Computed values

* SrCaSeS [R3m]: HSE06+D3 formation energy from the elements -2.4 eV atom⁻¹
* Y4ON3 [P4/mmm]: r²SCAN formation energy from the elements -2.3 eV atom⁻¹
* monoclinic CdZn3(SeH)Se3Cl [P2_1/m]: HSE06+D3 formation energy from the elements -0.7 eV atom⁻¹
* orthorhombic CsBeSbSiTe2 [P222_1]: HSE06+D3 formation energy from the elements -0.4 eV atom⁻¹